Computed values

Mo₃S₂SeTe₃ in Cm
functional: PET-OMAD-S+D3(BJ) (machine-learned potential)
ΔE_f: -0.59 eV per atom

Ag₂HgSnS₂Te₂ in Fmm2
functional: HSE06
ΔE_f: -0.25 eV per atom

BaSrAu₂Si₄P₆ in Pm
functional: PBEsol
ΔE_f: -0.47 eV per atom

MgBe₂As₂ in P3̄m1
functional: HSE06
remark: doubtful: it includes the strain energy of another functional's geometry
ΔE_f: -0.45 eV per atom

Ti6InSn in Pm-3
functional: PBEsol
ΔE_f: -0.26 eV per atom

HfZrCB in P4/mmm
functional: LDA
ΔE_f: -0.67 eV per atom

ScZr5 in P-62m
functional: LAK
ΔE_f: -0.02 eV per atom

NaIrTe2 in P63/mmc
functional: PBEsol+SOC
remark: doubtful: it includes the strain energy of another functional's geometry
ΔE_f: -0.40 eV per atom